DFT results

MgMnBi₂S₄Cl₂(010) surface (No. 12), 3.8-Å-thick slab
functional: r2SCAN+rVV10
remark: not the ground state
electron affinity χ: 3.88 eV

Si₂GeN₄(010) surface (No. 11), 4.4-Å-thick slab
functional: r²SCAN
electron affinity χ: 5.15 eV

RbY₂TlS₄(11-20) surface (No. 187), 6.0-Å-thick slab
functional: HISS
electron affinity χ: 1.70 eV

layered LiRhO₂(11-20) surface (No. 166), 9.1-Å-thick slab
functional: TASK
electron affinity χ: 3.57 eV

Pb2SnS3 (Pmmn), (010) surface, 18.6 Å film
functional: rMS-RPBEl
electron affinity χ: 2.83 eV

CsRbPb2Bi2 (Imm2), (010) surface, 10.5 Å film
functional: N12
electron affinity χ: 2.69 eV

TlCuBiCl₆(100) surface (No. 5), 3.5-Å-thick slab
functional: GGA-PBEsol
electron affinity χ: 5.80 eV

FrRhF6 (R-3), (11-20) surface, 8.0 Å film
functional: r²SCAN
electron affinity χ: 7.36 eV

InScO₃(11-20) surface (No. 194), 3.4-Å-thick slab
functional: GGA-PBEsol
electron affinity χ: 3.44 eV

Ga₃Al₂As₂Sb₃(100) surface (No. 119), 4.2-Å-thick slab
functional: GGA-PBEsol
remark: doubtful: the cells may differ in a second way, such as a distortion that only some of them made, so their differences needn't come from the stated change
electron affinity χ: 4.04 eV

HfVO4 (P21/c), (001) surface, 4.9 Å film
functional: vdW-DF
electron affinity χ: 5.03 eV

Mo₃S₃SeTe₂ (No. 8), atomically thin sheet, 2-layer slab
functional: rVV10
remark: doubtful
electron affinity χ: 3.73 eV

Ge₂Si₁₀H₃, atomically thin sheet, fluorine replacing the outermost hydrogen
functional: LDA
electron affinity χ: 6.45 eV

MgHg2Te3 (Imm2), (010) surface, 13.8 Å film
functional: HLE16
electron affinity χ: 5.36 eV

PtGeTe(001) surface (No. 198), 15.6-Å-thick slab
functional: r²SCAN
electron affinity χ: 4.82 eV

Na2PdCl6 (R-3), sheet, 1 layer
functional: rVV10
electron affinity χ: 6.23 eV